First-principles data

When tetragonal MgPt9Zr2 (P4/mmm) (lattice parameters set to MgTi2Pt9 values) is calculated with PBEsol, the density of states within about 0.4 eV of the Fermi level is 0.477 states/eV per atom.
We ran AM05 on tetragonal Co2Ni9Pt (P4/mmm) (at a pressure of 4 GPa) and found that its density of states within about 0.4 eV of the Fermi level is 1.413 states/eV per atom, its spin polarisation near the Fermi level is -64.82 % and its largest spin moment on one atom is 1.743 μB.